Calculated properties

YGa [Cmcm] was studied in PET-MAD-S 1.6 (machine-learned potential), where its wavenumber of the lowest-lying optical phonon at the Brillouin zone centre (negative if imaginary) equals 94.99 cm^-1.

Within rVV10, WMo₃S₆Te₂ [P3m1] (+1.2% biaxial strain in the (0001) plane) is found to have a ΔE vs. the undeformed cell of 3.967 meV/atom and an average of the two in-plane principal stresses (tension taken as positive) of 2.544 GPa.